Computed values

crystal  symmetry  method  surface energy [J/m2]
AsCdLaSe(001) surface  Pmmn, no. 59  r²SCAN+rVV10  0.71